Simulation summary

[DFT-HSE06] monoclinic ZrO₂ (P2₁/c), interstitial O next to an interstitial H atom, charge 0, spin 1/2, about C1 symmetry, nucleus: Zr with 8 O at 2.06 to 2.36 Å, 4.26 Å from the atom with the most spin (remark: this charge is never the stable one; the isotropic part is numerically unsure by about 3 MHz; the isotropic part lacks core polarization): smallest-magnitude principal value of the ⁹¹Zr hyperfine tensor = -2.97 MHz, A(⁹¹Zr) principal value (middle in magnitude) = -3.14 MHz, largest-magnitude principal value of the ⁹¹Zr hyperfine tensor = -9.05 MHz